{"compound": "(010)-oriented In2Ni surface", "space_group": "Fddd", "system": "thickness t = 9.4 Å", "method": "DFT (PBEsol)", "average DOS within approximately ±0.2 eV of the Fermi level [states/eV per atom]": 0.482}
{"compound": "MoNbP3Ta", "space_group": "Amm2", "system": "neutral Mo on the Ta site, 30-atom supercell", "method": "mBEEF", "average DOS within approximately ±0.4 eV of the Fermi level [states/eV per atom]": 0.333}
{"compound": "AuCuPd4", "space_group": "P4/mmm", "method": "r²SCAN+SOC", "average DOS within approximately ±0.2 eV of the Fermi level [states/eV per atom]": 1.182}
{"compound": "Al3Pt2", "system": "(11-20) surface slab, about 8 Å thick, with germanium in place of the outermost aluminum", "method": "DFT (PBEsol)", "average DOS within approximately ±0.2 eV of the Fermi level [states/eV per atom]": 0.354}
{"compound": "As2Bi4Po6Se3", "space_group": "C2/m", "method": "rev-vdW-DF2", "volume [A^3/atom]": 33}
{"compound": "CoGaZr4", "space_group": "P4/mcc", "method": "PET-OMat-S (machine-learned potential)", "volume [A^3/atom]": 19}
{"compound": "(110)-oriented BYNO surface", "space_group": "Fm-3m", "system": "thickness t = 11.9 Å", "method": "DFT (PBEsol)", "IP [eV]": 5.3}
{"compound": "Al4CdGaInLa", "space_group": "P4mm", "method": "BEEF-vdW", "remark": "doubtful: the cell and its end members may not have kept one structure", "formation energy referenced to the P4/mmm phases of LaCdGa2Al4 and LaCdIn2Al4 [meV atom⁻¹]": 2.896}
{"compound": "TiMoSn", "space_group": "I4/mmm", "system": "neutral Sn vacancy, 30-atom cell, from the pure elements", "method": "LAK", "remark": "doubtful: it includes the strain energy of another functional's geometry", "formation energy E_f [eV]": 1.1}
{"compound": "ordered In0.375Ga0.625P", "space_group": "Fmm2", "system": "Ge substituting for Ga (site 1 of 4), 1 of 10 replaced", "method": "r2SCAN meta-GGA", "cell length a [Å]": 7.946, "cell parameter along the b axis [Å]": 7.970, "c lattice constant [Å]": 22.58, "average distance from the impurity site to the 4 nearest atoms [Å]": 2.410, "relative change in volume per atom [%]": 0.853}
{"compound": "ordered Zn0.2Cd0.8S", "space_group": "I-4", "method": "r2SCAN meta-GGA", "onset energy of strong light absorption (abs. coeff. 10/μm) [eV]": 3.283, "R(589 nm) [%]": 18.93, "n at 589 nm": 2.525, "k at 589 nm": 0.182, "n at 193 nm": 2.346, "k at 193 nm": 1.789}
{"compound": "ordered Rb0.5K0.5TlCl2", "space_group": "P2/m", "system": "neutral Cl interstitial, 32-atom supercell", "method": "r2SCAN meta-GGA", "total magnetization of the cell [μ_B]": 1, "highest spin magnetic moment among all atomic sites [μ_B]": 0.163}
{"compound": "Al2CoTi2", "space_group": "I4mm", "method": "r2SCAN meta-GGA", "cell length a [Å]": 2.799, "c lattice constant [Å]": 18.45}
{"compound": "(100)-oriented Ga3Ti2 surface", "space_group": "P4/m", "system": "thickness t = 9.3 Å", "method": "HSE06 hybrid DFT", "calculated E_gap [eV]": 0.0}
{"compound": "Bi4InSe7", "space_group": "P-3m1", "system": "neutral Se vacancy defect (site 2 of 4), 36-atom supercell", "method": "HSE06+D3(BJ)", "average DOS within approximately ±0.4 eV of the Fermi level [states/eV per atom]": 0.153}
{"compound": "MgPt3", "space_group": "Cmmm", "system": "neutral Mg-on-Pt antisite (next to 4 Mg and 8 Pt), 32-atom cell", "method": "r2SCAN meta-GGA", "average DOS within approximately ±0.4 eV of the Fermi level [states/eV per atom]": 0.555}
{"compound": "strontium orthosilicate", "space_group": "Fddd", "method": "rigid-ion Morse (force field)", "GH [GPa]": 26.70, "Hill-averaged Young's modulus [GPa]": 71.11, "highest Gamma-point phonon wavenumber of the calculated cell [cm⁻¹]": 885.1, "νH": 0.332, "longitudinal sound velocity vl (polycrystalline) [km/s]": 5.113, "transverse wave speed cT in a polycrystalline solid [km/s]": 2.565}
{"compound": "AlCu5Pt6", "space_group": "C2/m", "system": "Zn substituting for Cu (site 3 of 3), 1 of 15 replaced", "method": "r2SCAN meta-GGA", "cell length a [Å]": 3.953, "cell parameter along the b axis [Å]": 11.84, "c lattice constant [Å]": 6.967, "average distance from the impurity site to the 12 nearest atoms [Å]": 2.687, "relative change in volume per atom [%]": 0.303}
{"compound": "(010)-oriented Ni2Si2Y3 surface", "space_group": "Immm", "system": "thickness t = 10.1 Å", "method": "optPBE-vdW", "average DOS within approximately ±0.2 eV of the Fermi level [states/eV per atom]": 1.023}
{"compound": "Ge3Sc5", "space_group": "P6_3/mcm", "system": "Na substituting for Sc (15-fold site), 1 of 20 replaced", "method": "HSE06 hybrid DFT", "ΔE_sub [eV]": 2.0}
{"compound": "MgPd4Sb3Sr2", "space_group": "P-4m2", "system": "neutral Pd vacancy defect (site 1 of 3), 30-atom supercell", "method": "DFT (PBEsol)", "average DOS within approximately ±0.4 eV of the Fermi level [states/eV per atom]": 0.443}
{"compound": "Ag5Cu4", "space_group": "P31m", "method": "DFT-LDA", "average DOS within approximately ±0.2 eV of the Fermi level [states/eV per atom]": 0.249}
{"compound": "(110)-oriented FeTaZr2 surface", "space_group": "P4mm", "system": "thickness t = 4.4 Å", "method": "DFT (PBEsol)", "calculated E_gap [eV]": 0.0}
{"compound": "(11-20)-oriented AlAuNb surface", "space_group": "P-6m2", "system": "thickness t = 8.7 Å", "method": "r2SCAN meta-GGA", "mean distance to the closest neighbouring atom [Å]": 2.638, "z_max − z_min of the slab's atomic positions [Å]": 6.788, "shortest interatomic distance d_min [Å]": 2.445}